When YAg₂Ga₂ (I4/mmm) is calculated with r2SCAN, the plasma frequency is 5.89 eV, the rms Fermi velocity is 7.53 ×10⁵ m/s, the resistivity times mean free path is 11.6 ×10⁻¹⁶ Ω m², the lowest plasma frequency is 5.44 eV, the highest plasma frequency is 6.71 eV and the resistivity times mean free path along best axis is 9.08 ×10⁻¹⁶ Ω m².

We ran r2SCAN on Zr2NiRu (P4/mmm) and found that its plasma frequency is 3.29 eV, its rms Fermi velocity is 3.72 ×10⁵ m/s, its resistivity times mean free path is 19.4 ×10⁻¹⁶ Ω m², its lowest plasma frequency is 3.27 eV, its highest plasma frequency is 3.33 eV and its resistivity times mean free path along best axis is 17.1 ×10⁻¹⁶ Ω m².

When HfCo (Cmcm) is calculated with r2SCAN, the plasma frequency is 2.60 eV, the rms Fermi velocity is 3.58 ×10⁵ m/s, the resistivity times mean free path is 28.5 ×10⁻¹⁶ Ω m², the lowest plasma frequency is 1.09 eV, the highest plasma frequency is 3.38 eV and the resistivity times mean free path along best axis is 17.8 ×10⁻¹⁶ Ω m².

When BaRhSn₂ (Cmcm) is calculated with r2SCAN, the plasma frequency is 3.96 eV, the rms Fermi velocity is 6.14 ×10⁵ m/s, the resistivity times mean free path is 20.1 ×10⁻¹⁶ Ω m², the lowest plasma frequency is 2.93 eV, the highest plasma frequency is 4.68 eV and the resistivity times mean free path along best axis is 14.7 ×10⁻¹⁶ Ω m².

When Y₂Zn₃Al (Fmmm) is calculated with r2SCAN, the plasma frequency is 4.06 eV, the rms Fermi velocity is 4.98 ×10⁵ m/s, the resistivity times mean free path is 16.1 ×10⁻¹⁶ Ω m², the lowest plasma frequency is 3.92 eV, the highest plasma frequency is 4.18 eV and the resistivity times mean free path along best axis is 15.2 ×10⁻¹⁶ Ω m².

We ran r2SCAN on Mg₃Pd₂Al₇ (R3̄m) and found that its plasma frequency is 4.97 eV, its rms Fermi velocity is 6.56 ×10⁵ m/s, its resistivity times mean free path is 14.0 ×10⁻¹⁶ Ω m², its lowest plasma frequency is 3.54 eV, its highest plasma frequency is 5.55 eV and its resistivity times mean free path along best axis is 11.5 ×10⁻¹⁶ Ω m².

When C15 LuNi₂ is calculated with r2SCAN, the plasma frequency is 3.33 eV, the rms Fermi velocity is 3.26 ×10⁵ m/s and the resistivity times mean free path is 15.5 ×10⁻¹⁶ Ω m².

We ran r²SCAN+rVV10 on Ba₂Sr₃Sb₃ (P6₃/mcm) and found that its plasma frequency is 0.77 eV, its rms Fermi velocity is 2.51 ×10⁵ m/s, its resistivity times mean free path is 220 ×10⁻¹⁶ Ω m², its lowest plasma frequency is 0.47 eV, its highest plasma frequency is 1.16 eV and its resistivity times mean free path along best axis is 103 ×10⁻¹⁶ Ω m².

We ran r2SCAN on HfAl7 (Fm-3m) and found that its plasma frequency is 6.55 eV, its rms Fermi velocity is 7.78 ×10⁵ m/s and its resistivity times mean free path is 9.65 ×10⁻¹⁶ Ω m².

We ran r²SCAN+rVV10 on La4AuPTe2 (P2/m) and found that its plasma frequency is 2.09 eV, its rms Fermi velocity is 2.63 ×10⁵ m/s, its resistivity times mean free path is 32.4 ×10⁻¹⁶ Ω m², its lowest plasma frequency is 1.81 eV, its highest plasma frequency is 2.45 eV and its resistivity times mean free path along best axis is 24.7 ×10⁻¹⁶ Ω m².

We ran r2SCAN on Ta₂Rh₂Au (P4/mbm) and found that its plasma frequency is 3.83 eV, its rms Fermi velocity is 3.60 ×10⁵ m/s, its resistivity times mean free path is 13.2 ×10⁻¹⁶ Ω m², its lowest plasma frequency is 3.65 eV, its highest plasma frequency is 4.18 eV and its resistivity times mean free path along best axis is 10.3 ×10⁻¹⁶ Ω m².

We ran r2SCAN on Cs₂PbF₅ (Immm) and found that its plasma frequency is 1.52 eV, its rms Fermi velocity is 3.94 ×10⁵ m/s, its resistivity times mean free path is 83.4 ×10⁻¹⁶ Ω m², its lowest plasma frequency is 0.06 eV, its highest plasma frequency is 2.64 eV and its resistivity times mean free path along best axis is 27.9 ×10⁻¹⁶ Ω m².

When LaRh₂Ga₂ (P4/nmm) is calculated with r2SCAN, the plasma frequency is 3.76 eV, the rms Fermi velocity is 4.71 ×10⁵ m/s, the resistivity times mean free path is 17.1 ×10⁻¹⁶ Ω m², the lowest plasma frequency is 2.74 eV, the highest plasma frequency is 4.18 eV and the resistivity times mean free path along best axis is 13.9 ×10⁻¹⁶ Ω m².

We ran r2SCAN on ScMo₅ (C2/m) and found that its plasma frequency is 5.62 eV, its rms Fermi velocity is 5.58 ×10⁵ m/s, its resistivity times mean free path is 9.32 ×10⁻¹⁶ Ω m², its lowest plasma frequency is 4.44 eV, its highest plasma frequency is 6.23 eV and its resistivity times mean free path along best axis is 7.86 ×10⁻¹⁶ Ω m².

When CaZrIr (P4/nmm) is calculated with r2SCAN, the plasma frequency is 3.26 eV, the rms Fermi velocity is 2.86 ×10⁵ m/s, the resistivity times mean free path is 14.7 ×10⁻¹⁶ Ω m², the lowest plasma frequency is 1.95 eV, the highest plasma frequency is 3.75 eV and the resistivity times mean free path along best axis is 11.2 ×10⁻¹⁶ Ω m².

When BaMgIr (P4/nmm) is calculated with r2SCAN, the plasma frequency is 4.08 eV, the rms Fermi velocity is 5.48 ×10⁵ m/s, the resistivity times mean free path is 17.6 ×10⁻¹⁶ Ω m², the lowest plasma frequency is 3.00 eV, the highest plasma frequency is 4.52 eV and the resistivity times mean free path along best axis is 15.1 ×10⁻¹⁶ Ω m².

When Ru₆Al₅As (Immm) is calculated with r2SCAN, the plasma frequency is 5.69 eV, the rms Fermi velocity is 5.13 ×10⁵ m/s, the resistivity times mean free path is 9.13 ×10⁻¹⁶ Ω m², the lowest plasma frequency is 4.91 eV, the highest plasma frequency is 6.08 eV and the resistivity times mean free path along best axis is 8.08 ×10⁻¹⁶ Ω m².

When RhPd₆Ag (C2/m) is calculated with r2SCAN, the plasma frequency is 4.56 eV, the rms Fermi velocity is 3.52 ×10⁵ m/s, the resistivity times mean free path is 11.4 ×10⁻¹⁶ Ω m², the lowest plasma frequency is 4.45 eV, the highest plasma frequency is 4.71 eV and the resistivity times mean free path along best axis is 10.8 ×10⁻¹⁶ Ω m².

When Pd₂Sn₄Sb (R3̄m) is calculated with r2SCAN, the plasma frequency is 6.30 eV, the rms Fermi velocity is 8.77 ×10⁵ m/s, the resistivity times mean free path is 11.6 ×10⁻¹⁶ Ω m², the lowest plasma frequency is 6.12 eV, the highest plasma frequency is 6.64 eV and the resistivity times mean free path along best axis is 10.7 ×10⁻¹⁶ Ω m².

We ran r2SCAN on La₂MgIr₄Sb₃ (P4̄m2) and found that its plasma frequency is 2.99 eV, its rms Fermi velocity is 4.18 ×10⁵ m/s, its resistivity times mean free path is 24.8 ×10⁻¹⁶ Ω m², its lowest plasma frequency is 2.60 eV, its highest plasma frequency is 3.17 eV and its resistivity times mean free path along best axis is 22.2 ×10⁻¹⁶ Ω m².

When Ag₂CrH₂F₈ (C2/m) is calculated with r²SCAN+U, the plasma frequency is 0.88 eV, the rms Fermi velocity is 1.22 ×10⁵ m/s, the resistivity times mean free path is 79.0 ×10⁻¹⁶ Ω m², the lowest plasma frequency is 0.68 eV, the highest plasma frequency is 1.08 eV and the resistivity times mean free path along best axis is 56.0 ×10⁻¹⁶ Ω m².

We ran r2SCAN on Ba3Ag2In (Cmmm) and found that its plasma frequency is 3.32 eV, its rms Fermi velocity is 4.94 ×10⁵ m/s, its resistivity times mean free path is 23.1 ×10⁻¹⁶ Ω m², its lowest plasma frequency is 2.66 eV, its highest plasma frequency is 3.82 eV and its resistivity times mean free path along best axis is 18.5 ×10⁻¹⁶ Ω m².

When Y₂Ni₅Zn₅ (Pmmm) is calculated with r2SCAN, the plasma frequency is 4.64 eV, the rms Fermi velocity is 4.78 ×10⁵ m/s, the resistivity times mean free path is 11.7 ×10⁻¹⁶ Ω m², the lowest plasma frequency is 3.24 eV, the highest plasma frequency is 6.57 eV and the resistivity times mean free path along best axis is 6.47 ×10⁻¹⁶ Ω m².

When Ti₄WAu₃ (P4/mmm) is calculated with r2SCAN, the plasma frequency is 4.01 eV, the rms Fermi velocity is 3.49 ×10⁵ m/s, the resistivity times mean free path is 12.1 ×10⁻¹⁶ Ω m², the lowest plasma frequency is 2.82 eV, the highest plasma frequency is 4.49 eV and the resistivity times mean free path along best axis is 10.2 ×10⁻¹⁶ Ω m².

We ran r2SCAN on NiRh₄ZnIn₂ (P4/mmm) and found that its plasma frequency is 4.25 eV, its rms Fermi velocity is 5.06 ×10⁵ m/s, its resistivity times mean free path is 19.2 ×10⁻¹⁶ Ω m², its lowest plasma frequency is 4.15 eV, its highest plasma frequency is 4.30 eV and its resistivity times mean free path along best axis is 18.3 ×10⁻¹⁶ Ω m².

We ran r2SCAN on Sc₆Sb₃TeSe₂ (C2/m) and found that its plasma frequency is 3.83 eV, its rms Fermi velocity is 5.24 ×10⁵ m/s, its resistivity times mean free path is 18.3 ×10⁻¹⁶ Ω m², its lowest plasma frequency is 3.69 eV, its highest plasma frequency is 4.04 eV and its resistivity times mean free path along best axis is 16.9 ×10⁻¹⁶ Ω m².

When Gd₃CoNi (C2/m) is calculated with r2SCAN, the plasma frequency is 2.54 eV, the rms Fermi velocity is 2.68 ×10⁵ m/s, the resistivity times mean free path is 22.3 ×10⁻¹⁶ Ω m², the lowest plasma frequency is 2.09 eV, the highest plasma frequency is 2.91 eV and the resistivity times mean free path along best axis is 17.7 ×10⁻¹⁶ Ω m².

We ran r2SCAN on BaPt₅Sn₃ (Cmcm) and found that its plasma frequency is 3.08 eV, its rms Fermi velocity is 4.61 ×10⁵ m/s, its resistivity times mean free path is 25.6 ×10⁻¹⁶ Ω m², its lowest plasma frequency is 2.48 eV, its highest plasma frequency is 3.61 eV and its resistivity times mean free path along best axis is 19.8 ×10⁻¹⁶ Ω m².

When Y3PdAu2 (P4/mmm) is calculated with r2SCAN, the plasma frequency is 5.35 eV, the rms Fermi velocity is 6.11 ×10⁵ m/s, the resistivity times mean free path is 11.2 ×10⁻¹⁶ Ω m², the lowest plasma frequency is 4.91 eV, the highest plasma frequency is 5.56 eV and the resistivity times mean free path along best axis is 10.5 ×10⁻¹⁶ Ω m².

When BaAu₂Al (Pnma) is calculated with r2SCAN, the plasma frequency is 3.15 eV, the rms Fermi velocity is 4.68 ×10⁵ m/s, the resistivity times mean free path is 25.2 ×10⁻¹⁶ Ω m², the lowest plasma frequency is 2.51 eV, the highest plasma frequency is 3.68 eV and the resistivity times mean free path along best axis is 17.7 ×10⁻¹⁶ Ω m².

When MgHfPd₄Zn₂ (P4/mmm) is calculated with r2SCAN, the plasma frequency is 5.67 eV, the rms Fermi velocity is 6.69 ×10⁵ m/s, the resistivity times mean free path is 11.1 ×10⁻¹⁶ Ω m², the lowest plasma frequency is 3.97 eV, the highest plasma frequency is 6.35 eV and the resistivity times mean free path along best axis is 8.88 ×10⁻¹⁶ Ω m².

When Zr₈VSn₂ (Immm) is calculated with r2SCAN, the plasma frequency is 2.29 eV, the rms Fermi velocity is 2.34 ×10⁵ m/s, the resistivity times mean free path is 24.0 ×10⁻¹⁶ Ω m², the lowest plasma frequency is 2.13 eV, the highest plasma frequency is 2.58 eV and the resistivity times mean free path along best axis is 19.2 ×10⁻¹⁶ Ω m².